Simulation summary

Stillinger-Weber (force field) run on Hg₂Zn₂S₃Se (R3m, rhombohedral) finished: elastic constant C44 = 27.07 GPa, Poisson's ratio (Hill average) = 0.329, longitudinal speed of sound in a polycrystal = 4.258 km/s, transverse speed of sound in a polycrystal = 2.150 km/s, elastic Debye temperature = 251.4 K
PET-OMat-S (machine-learned potential) run on Mg₂InSbO₆ (R3, rhombohedral) finished: elastic constant C44 = 73.28 GPa, Poisson's ratio (Hill average) = 0.280, longitudinal speed of sound in a polycrystal = 6.738 km/s, transverse speed of sound in a polycrystal = 3.727 km/s, elastic Debye temperature = 545.5 K